Computed values

VCr₈ intermetallic (No. 139), (100) surface plane, 4.2 Å film
functional: r²SCAN
remark: doubtful: the cells may be in different spin or electronic states, so their differences needn't come from the stated change
mean distance to the nearest neighbour: 2.588 Å
distance between the film's outermost nuclei: 3.335 Å
shortest distance between two atoms: 2.573 Å

LaNiSb (lanthanum nickel antimonide) (No. 194), (112̄0) surface plane, 10.9 Å film
functional: r²SCAN
mean distance to the nearest neighbour: 2.695 Å
distance between the film's outermost nuclei: 9.179 Å
shortest distance between two atoms: 2.457 Å